DFT results

## monoclinic PdSbTe in P21/c
HSE06 results
calculated band gap with SOC: 0.00 eV
lab value: PdSbTe (cobaltite type): band gap 0 eV (a metal, no gap)

## CeMnI6 in P-31m
r2SCAN+U+rVV10 results
ab-plane hole mass: 1.4 m₀
effective mass of holes in the c direction: 1.9 m₀

## tetragonal Ag4Zn4Ga in I4/mmm
r2SCAN results
g(EF): 0.23 per eV per atom

## orthorhombic Ir2Pt in Immm
r2SCAN results
imaginary part of the dielectric constant due to interband transitions at 3 eV: 16
imaginary part of the dielectric constant due to interband transitions at 5 eV: 5.1

## hexagonal TiCr in P63/mmc
r2SCAN results
bare intraband plasma frequency ħω_p: 0.99 eV
energy of the lowest-lying plasmon: 10.67 eV
solar absorptance αs (opaque): 41 %
T_lum (film thickness 10 nm): 16 %
average imaginary part of the interband relative permittivity (800–2500 nm): 53

## TaNbMo2B4 in Amm2
r2SCAN results
abs(CQ) for Nb: 6.30 MHz
position of the highest-frequency peak in the niobium NQR spectrum: 1.05 MHz
electric field gradient Vzz at Mo: -2.78 ×10²¹ V/m²
η of the EFG at Mo: 0.99
abs(CQ) for Mo: 1.48 MHz
position of the highest-frequency peak in the molybdenum NQR spectrum: 0.393 MHz

## orthorhombic V12AlSb3 in Pmmm
r2SCAN results
average volume per atom: 14.5 Å³/atom

## Zr2SiSb3 in P-4m2
r2SCAN results
abs. cross section per particle volume (small sphere in water, 400–700 nm): 9.0 μm²/μm³
abs. cross section per particle volume (small sphere in water, 700–1350 nm): 4.0 μm²/μm³